Computed values

HISS gives Ca2ZnRu2 (C2/m) a density of states within about 0.4 eV of the Fermi energy of 0.267 states/eV per atom.
PET-OMAD-S (machine-learned potential) predicts that CaAg2In (Fm-3m) has a ΔEf of -0.32 eV per atom.